* an O vacancy with added H near the interface of amorphous SiO2 on amorphous InGaZnO4 (model 2), 5.7 Å into the amorphous SiO2 from interface 2: HISS (remark: one site in one model; the passivant doesn't stay bonded at the defect; its depth differs with its charge; not checked against measurements) binding energy with respect to atomic H (positive = exothermic binding) at EF = EV of amorphous InGaZnO₄ 5.37 eV, energy gain on capture of a free H atom (positive if bound), Fermi level at the centre of the a-InGaZnO₄ gap 3.59 eV